## Rb2As3 [#69], neutral rubidium vacancy defect (8-fold site), in the rubidium-rich limit, using a cell of 30 atoms
MACE-MPA-0 (machine-learned potential) results
formation energy: 1.38 eV

## Zn5Zr4Hf [#123], (110) facet, 7.0 Å thick film
SOGGA results
remark: doubtful: it includes the strain energy of another functional's geometry
surface energy: 1.98 J/m2

## Ir2Ti3Si3 [#63], neutral titanium vacancy defect (10-fold site), calculated in a cell of 48 atoms
DFT (r2SCAN) results
mean outward shift of the defect site's first shell of neighbours: -0.032 Å
largest shift of a host atom: 0.136 Å

## Mo8W2Ta [#12], (001) facet, 17.8 Å thick film
PET-MAD-S 1.6 (machine-learned potential) results
surface energy: 3.48 J/m2

## Mg4SrGe3 [#123], neutral germanium vacancy defect (5-fold site), 32-atom cell, chemical potentials of the pure elements
MACE-MPA-0 (machine-learned potential) results
formation energy: 1.59 eV

## ZnPd2Y3 [#164], (10-10) facet, 8.5 Å thick film
HISS results
work function: 3.29 eV

## Sc5MgSe6 [#12], (010) facet, 11.5 Å thick film
hybrid DFT (HSE06) results
density of states within about 0.2 eV of the Fermi level: 0.436 states/eV per atom

## Sb8Se3 [#12]
r²SCAN+D3(BJ) results
density of states within about 0.4 eV of the Fermi level: 0.147 states/eV per atom

## MoZr2SnS8 [#12], neutral zirconium vacancy defect, 24-atom cell, chemical potentials of the pure elements
PET-MAD-S 1.6 (machine-learned potential) results
formation energy: 7.15 eV

## In3Sc4N7 [#71]
DFT (LDA) results
calculated widest gap near the Fermi level: 1.286 eV
calculated gap between filled and empty levels: 1.286 eV

## Ni4Co [#87], (001) facet, 3.5 Å thick film
DFT (r2SCAN) results
density of states within about 0.2 eV of the Fermi level: 1.253 states/eV per atom
spin polarisation near the Fermi level: -72.73 %
largest spin moment on one atom: 2.145 μB

## WNi2 [Immm]
DFT (r2SCAN) results
calculated band gap: 0.00 eV

## Ni6Pt2Ge3Si5 [#6], neutral nickel vacancy defect (site 5 of 6), calculated in a cell of 32 atoms
DFT (r2SCAN) results
mean outward shift of the defect site's first shell of neighbours: -0.033 Å
largest shift of a host atom: 0.105 Å

## Au6Cu5In [P2/m], (001) surface, 13.3 Å film
DFT (r2SCAN) results
work function: 4.95 eV

## InSn3, (0001) film, about 11 Å thick
DFT (r2SCAN) results
work function: 4.13 eV

## Sn4CuAu2 [#12], (110) facet, 3.9 Å thick film
DFT (r2SCAN) results
surface energy: 0.61 J/m2

## Mo2FeKO8 [#164], (10-10) facet, 4.9 Å thick film
DFT (r2SCAN) results
electron affinity: 5.32 eV

## PdY2Ge [#11], (110) facet, 10.0 Å thick film
DFT (PBEsol) results
surface energy: 1.62 J/m2

## InRbPo [#63], (001) facet, 13.8 Å thick film
HSEsol results
calculated band gap: 0.64 eV

## wurtzite-stannite ZnCu2SiSe4, substitutional chromium on the silicon site, 1 out of 4
DFT (PBEsol) results
net spin moment of the cell: 2 μB
largest spin moment on one atom: 2.185 μB

## Pt3Rh2 [#139], (101) facet, 8.1 Å thick film
PET-OMat-S (machine-learned potential) results
surface energy: 2.05 J/m2

## scheelite-type USiO4
DFT (r2SCAN) results
remark: doubtful
density of states within about 0.4 eV of the Fermi level: 0.352 states/eV per atom
spin polarisation near the Fermi level: 100 %

## orthorhombic Cu2GeSe3 [Imm2]
r²SCAN+SOC results
density of states within about 0.4 eV of the Fermi level: 0.171 states/eV per atom

## Pt7Sn3 [C2/m], (100) surface, 22.8 Å film
DFT (PBEsol) results
surface energy: 1.06 J/m2